r2SCAN meta-GGA gives Al2 Ga9 Mg1 in P6/mmm, No. 191 an ε2^inter(0.5 eV) of 370, an ε2^inter(0.75 eV) of 177, an ε2^inter(1 eV) of 82, an ε2^inter(1.25 eV) of 43, an ε2^inter(1.5 eV) of 27 and an ε2^inter(2 eV) of 14.
r2SCAN meta-GGA gives LiCa2Si3 in Pnnm an ε2^inter(3 eV) of 13 and an ε2^inter(5 eV) of 8.1.
r2SCAN meta-GGA gives LaFe2GeSi in I4mm an ε2^inter(0.5 eV) of 38, an ε2^inter(0.75 eV) of 29, an ε2^inter(1 eV) of 25, an ε2^inter(1.25 eV) of 23, an ε2^inter(1.5 eV) of 21 and an ε2^inter(2 eV) of 15.
r2SCAN meta-GGA gives Mg4 Rh5 Ti1 in P4/mmm, No. 123 an ε2^inter(3 eV) of 13 and an ε2^inter(5 eV) of 7.2.
r2SCAN meta-GGA predicts that YMg8Zn4 in I4/mmm has an ε2^inter(3 eV) of 8.5 and an ε2^inter(5 eV) of 2.3.
r2SCAN meta-GGA gives Y2Al in P63/mmc an ε2^inter(0.5 eV) of 27, an ε2^inter(0.75 eV) of 23, an ε2^inter(1 eV) of 25, an ε2^inter(1.25 eV) of 29, an ε2^inter(1.5 eV) of 28 and an ε2^inter(2 eV) of 14.
r²SCAN+rVV10 gives Br2 I1 Sb1 Yb3 in P4/mmm, No. 123 an ε2^inter(0.5 eV) of 12, an ε2^inter(0.75 eV) of 6.6, an ε2^inter(1 eV) of 4.1, an ε2^inter(1.25 eV) of 2.9, an ε2^inter(1.5 eV) of 2.1 and an ε2^inter(2 eV) of 2.7.
r2SCAN meta-GGA gives Pt2 Si2 Tb1 in I4/mmm, No. 139 an ε2^inter(3 eV) of 10 and an ε2^inter(5 eV) of 8.0.
r2SCAN meta-GGA gives Al3 Ga2 Sr2 in C2/m, No. 12 an ε2^inter(3 eV) of 14 and an ε2^inter(5 eV) of 5.3.
r2SCAN meta-GGA predicts that Ga2 Ni5 Sb1 in I4/mmm, No. 139 has an ε2^inter(0.5 eV) of 78, an ε2^inter(0.75 eV) of 92, an ε2^inter(1 eV) of 49, an ε2^inter(1.25 eV) of 29, an ε2^inter(1.5 eV) of 24 and an ε2^inter(2 eV) of 14.
r2SCAN meta-GGA predicts that Mg5 Pt6 Sn1 in Cmmm, No. 65 has an ε2^inter(0.5 eV) of 51, an ε2^inter(0.75 eV) of 33, an ε2^inter(1 eV) of 24, an ε2^inter(1.25 eV) of 20, an ε2^inter(1.5 eV) of 16 and an ε2^inter(2 eV) of 13.
r2SCAN meta-GGA gives SrAg2Al2 in I4/mmm an ε2^inter(3 eV) of 5.2 and an ε2^inter(5 eV) of 4.4.
r2SCAN meta-GGA gives Ir3 Mg1 Sc4 in R-3m, No. 166 an ε2^inter(3 eV) of 10 and an ε2^inter(5 eV) of 13.
r2SCAN meta-GGA predicts that Mn1 Nb1 P1 in P-62m, No. 189 has an ε2^inter(0.5 eV) of 86, an ε2^inter(0.75 eV) of 52, an ε2^inter(1 eV) of 44, an ε2^inter(1.25 eV) of 36, an ε2^inter(1.5 eV) of 31 and an ε2^inter(2 eV) of 25.
r²SCAN+rVV10 predicts that In4Sb3As in P-43m has an ε2^inter(3 eV) of 11 and an ε2^inter(5 eV) of 10.
r2SCAN meta-GGA predicts that Ga1 Mg1 Sr1 in C2/m, No. 12 has an ε2^inter(0.5 eV) of 30, an ε2^inter(0.75 eV) of 24, an ε2^inter(1 eV) of 27, an ε2^inter(1.25 eV) of 25, an ε2^inter(1.5 eV) of 21 and an ε2^inter(2 eV) of 18.